Computed values

Q: What does HSE12s give for the (0 1 0) face of Rb₅H₃Cl₂ (C2/m) (8.7 Å thick film) (remark: doubtful: it includes the strain energy of another functional's geometry)?
A: The surface energy σ is 0.20 J/m^2.

Task: estimate the AM05 result for the (001) surface of TiVO4 (C2/m) (6.2 Å film).
Answer: electron work function 5.07 eV

Task: estimate the r²SCAN result for ordered Mg₀.₂₅Cd₀.₇₅S₀.₅Se₀.₅ (Amm2).
Answer: calculated largest energy gap near the Fermi level 1.651 eV and calculated HOMO-LUMO energy gap ΔEHL 1.651 eV

Task: estimate the HSE06 result for the (0 1 0) face of ordered Hg₀.₅Zn₀.₅S (Cm) (5.9 Å thick film).
Answer: calculated band gap 2.43 eV

Task: estimate the PBEsol result for ordered ZnSn₀.₅Ge₀.₅P₂ (I4̄).
Answer: compression modulus 78 GPa

Q: What does r²SCAN give for a neutral O vacancy (3-fold site) in La₄Zr₃O₁₂ (R3̄) (supercell size: 38 atoms, reference: pure elements)?
A: The formation energy is 6.66 eV.

Q: What does r²SCAN give for I replacing Te in Sc₄CuTe (P2₁/m) (sublattice concentration 1/4)?
A: The substitution energy is 1.31 eV.

Q: What does r²SCAN+rVV10 give for the (1 0 0) face of V₇Cr (I4/mmm) (6.2 Å thick film)?
A: The surface energy σ is 3.05 J/m^2.

Task: estimate the rVV10 result for a neutral Mo vacancy in WMo₂Se₂Te₄ (P6̄m2) (supercell of 36 atoms).
Answer: calculated HOMO-LUMO energy gap ΔEHL 0.000 eV

Q: What does PBEsol+D3 give for a film with its surfaces parallel to the (110) planes of Ba₂AuP (about 8 Å thick, orientation given in the ordered crystal's axes, with bismuth in place of the outermost phosphorus) (remark: doubtful)?
A: The electron work function is 3.11 eV.

Task: estimate the r²SCAN result for Rh₃In₃Ga (R3̄m).
Answer: E_form -0.47 eV/atom

Q: What does SCAN+rVV10 give for Sc₃Hf₃MnTe₂ (P6̄2m) (remark: doubtful: it includes the strain energy of another functional's geometry)?
A: The E_form is -0.59 eV/atom.

Task: estimate the r²SCAN+D4 result for Cu₃Al (P3m1).
Answer: mean atomic volume 12.2 Å^3/atom

Q: What does PBEsol give for the (1 0 0) face of BaBiS₂F (P4/nmm) (10.3 Å thick film)?
A: The electron affinity χ is 4.39 eV.

Task: estimate the PBEsol result for a neutral Mg-on-Cu antisite in Mg4Au3Cu (R-3m) (32-atom cell).
Answer: density of electronic states g(E) within roughly 0.4 eV on either side of the Fermi level 0.295 states/eV per atom

Task: estimate the HSE06 result for Li₂PbGeCl₆ (R3).
Answer: calculated largest energy gap near the Fermi level 4.744 eV and calculated HOMO-LUMO energy gap ΔEHL 4.744 eV

Q: What does PBEsol give for a neutral In vacancy in Au2Ag7InSn2 (P3m1) (48-atom cell)?
A: The density of electronic states g(E) within roughly 0.4 eV on either side of the Fermi level is 0.306 states/eV per atom.

Task: estimate the BEEF-vdW result for a neutral vanadium vacancy in Zr₂V₃Pt (P6₃/mmc) (supercell size: 36 atoms, reference: pure elements) (remark: doubtful: it includes the strain energy of another functional's geometry).
Answer: formation energy 2.72 eV

Q: What does HSE12s give for a neutral In vacancy (next to 1 Ag, 12 Cu and 3 In) in AgCu₈In₃ (Cm) (supercell of 36 atoms)?
A: The density of electronic states g(E) within roughly 0.4 eV on either side of the Fermi level is 0.288 states/eV per atom.

Q: What does HSE06 give for a neutral Te vacancy in CsLaSTe (R3m) (supercell of 28 atoms) (remark: doubtful: the moment doesn't fit the electron count, so bands are partly filled on this k-mesh)?
A: The calculated largest energy gap near the Fermi level is 1.575 eV, the calculated HOMO-LUMO energy gap ΔEHL is 0.000 eV, the net spin magnetization integrated over the cell is 0.750 μ_B and the highest spin magnetic moment among all atomic sites is 0.044 μ_B.

Task: estimate the PBEsol result for Au replacing Ir (site 2 of 4) in La₃Ir₈In (Cm) (sublattice concentration 1/24).
Answer: density of electronic states g(E) within roughly 0.4 eV on either side of the Fermi level 0.866 states/eV per atom

Q: What does HISS+SOC give for the (1 0 0) face of AgBiF₄ (I4₁md) (11.5 Å thick film)?
A: The calculated direct gap Eg,dir is 4.006 eV.

Task: estimate the r²SCAN result for a neutral O interstitial in Ta3WC3 (R3m) (28-atom cell, from the pure elements).
Answer: formation energy -2.85 eV

Q: What does MACE-MPA-0 (machine-learned potential) give for Sc₂TiRh₃ (P4/mmm)?
A: The C44 is 51.08 GPa, the νH is 0.350, the longitudinal sound speed in the polycrystalline material is 5.225 km s⁻¹, the vt (polycrystal) is 2.511 km s⁻¹ and the Debye temperature (elastic) is 332.1 K.